When the reaction [C2H3O2]* + Ru(chd)(CO)3 → [C2H3O2]Ru(chd)(CO)2* + CO (Ru(chd)(CO)3 = tricarbonyl(1,3-cyclohexadiene)ruthenium) at a full inhibitor layer of acetic acid (bound by AcOH + OH* → C2H3O2* + H2O; 0.7 per nm²) on SiOCH model surface of methylated a-SiO₂ (2.8 Si-CH₃/nm², 1.4 OH/nm²) (lateral cell area 1.45 nm², under 10 Pa of gas) is calculated with transition-state theory on rev-vdW-DF2//r²SCAN+rVV10 (remark: not checked against measurements; an unconfirmed saddle; one patch of a glass that a learned potential made; the slab may have a lower form; with estimated vibrations), the log10 of the rate constant of the reaction from the adsorbed state in s⁻¹ (250 °C) is -4.2.
We ran transition-state theory on rev-vdW-DF2//r²SCAN+rVV10 on the reaction [C6H4N3]* + HfCp(NMe2)3 → NMe2* + [C6H4N3]Hf(C5H5)(NMe2)2 (HfCp(NMe2)3 = (cyclopentadienyl)tris(dimethylamido)hafnium) at a full inhibitor layer of benzotriazole (bound by benzotriazole + NH2* → C6H4N3* + NH3; 3.4 per nm²), less one molecule per cell, on amorphous Si3N4 with 4.3 NH2 and 4.3 NH per nm² (1.16 nm² cell, gas at 10 Pa) (remark: not checked against measurements; its edge-sharing tetrahedra may be unusually reactive; one patch of a glass that a learned potential made; the slab has a lower form; with estimated vibrations) and found that its log10 of the rate constant of the reaction from the adsorbed state in s⁻¹ (250 °C) is -14.8.
When the reaction O-[C4H12NSi]* + MoO2Br2 → O-MoOBr2(O[C4H12NSi])* at a full inhibitor layer of bis(dimethylamino)dimethylsilane (bound by SiMe2(NMe2)2 + H* → SiC4H12N* + C2H7N; 1.8 per nm²), less one molecule per cell, on a-Al₂O₃ (7.2 OH/nm²) (lateral cell area 1.11 nm², under 10 Pa of gas) is calculated with transition-state theory on optB88-vdW//r²SCAN+rVV10 (remark: not checked against measurements; an unconfirmed saddle; one patch of a glass that a learned potential made; other bonds change too; the slab has a lower form; with estimated vibrations), the log10 of the rate constant of the reaction from the adsorbed state in s⁻¹ (400 °C) is 2.6.
When the reaction HfCp(NMe2)3 → Hf(C5H5)(NMe2)2* + NMe2* (HfCp(NMe2)3 = (cyclopentadienyl)tris(dimethylamido)hafnium) at a full inhibitor layer of trimethylamine (bound by NMe3 → C3H8N* + ½ H2; 3.2 per nm²) on pristine Ru(0001) (lateral cell area 1.57 nm², under 10 Pa of gas) is calculated with transition-state theory on optB88-vdW//r²SCAN+rVV10 (remark: not checked against measurements; from a constrained structure, not a true saddle; the inhibitors move aside, over an unknown barrier; with estimated vibrations), the log10 of the rate constant of the reaction from the adsorbed state in s⁻¹ (250 °C) is -15.8.
When the reaction O-H* + Hf(MeCp)2Me2 → O-Hf(MeCp)Me2* + MeCpH (Hf(MeCp)2Me2 = dimethylbis(methylcyclopentadienyl)hafnium) at a full inhibitor layer of (dimethylamino)trimethylsilane (bound by SiMe3(NMe2) + H* → SiC3H9* + C2H7N; 2.5 per nm²), less one molecule per cell, on a-HfO₂ (6.7 OH/nm²) (lateral cell area 1.19 nm², under 10 Pa of gas) is calculated with transition-state theory on optB88-vdW//r²SCAN+rVV10 (remark: not checked against measurements; one patch of a glass that a learned potential made; with estimated vibrations), the log10 of the rate constant of the reaction from the adsorbed state in s⁻¹ (250 °C) is -13.1.
When the reaction HfCp(NMe2)3 → Hf(C5H5)(NMe2)2* + NMe2* (HfCp(NMe2)3 = (cyclopentadienyl)tris(dimethylamido)hafnium) at a full inhibitor layer of isopropanol (bound by iPrOH → C3H7O* + ½ H2; 4.0 per nm²) on pristine W(110) (lateral cell area 1.48 nm², under 10 Pa of gas) is calculated with transition-state theory on rev-vdW-DF2//r²SCAN+rVV10 (remark: not checked against measurements; with estimated vibrations), the log10 of the rate constant of the reaction from the adsorbed state in s⁻¹ (250 °C) is -22.3.